GeO2 (space group P21/c), on the lattice of TiO2 by DD-RSH-CAM → calculated energy band gap 4.48 eV [experiment: unstrained GeO2 (amorphous): optical gap 5.63 eV]
BST 50/50 (space group P4/mmm, no. 123), +1.6% biaxial strain in the (001) plane, other dimensions held by r²SCAN → average nearest-neighbor distance 2.149 Å, shortest Ba–X distance (X in the first shell) 2.842 Å, longest Ba bond length in the first coordination shell 2.864 Å